Calculated properties

When Tb2Ni3In4Ga5 in Cmcm is calculated with DFT (PBE), the a is 13.50 Å, the unit-cell parameter b is 7.848 Å and the length of lattice vector c is 9.751 Å.
When Cd5SeTe4 in R3m (-1.6% equibiaxial strain in (0001)) is calculated with DFT (PBEsol), the a is 4.465 Å, the length of lattice vector c is 56.25 Å, the density is 5.906 g cm⁻³, the average nearest-neighbor distance ⟨dNN⟩ is 2.741 Å, the shortest Te nearest-neighbour distance is 2.778 Å and the d_max from Te to its first coordination shell is 2.811 Å.